[DFT (r2SCAN)] AuCa (Cmcm): cell volume per atom = 28.1 A^3/atom
[DFT (PBEsol)] AuIn (Pnma): cell volume per atom = 20.7 A^3/atom
[r2SCAN+rVV10] MoNi2 (Fd-3m): cell volume per atom = 11.8 A^3/atom
[N12] CdZn2In2O6 (R3m), at 2.5 GPa: cell volume per atom = 13.1 A^3/atom